## cubic double perovskite Sr2AlNbO6, substitutional Ni on the Nb site (Ni_Nb), on 1 of 4 sublattice sites
r2SCAN+rVV10 results
substitutional energy: 9.71 eV

## B3 Mo1 (space group No. 166), substitutional C on the B site (C_B), on 1 of 24 sublattice sites
DFT (r2SCAN) results
substitutional energy: 1.12 eV

## I3 Rb1 (space group No. 62), substitutional Ca on the Rb site (Ca_Rb), on 1 of 8 sublattice sites
PET-OMat-S (machine-learned potential) results
remark: doubtful: it relaxed to a cell whose proportions differ from the given one's by over 8%
substitutional energy: -0.83 eV

## Ga1 Ge7 Ti4 (space group No. 5), substitutional Al on the Ge site (Al_Ge) (site 1 of 5), on 1 of 28 sublattice sites
SevenNet-l3i5 (machine-learned potential) results
substitutional energy: -0.13 eV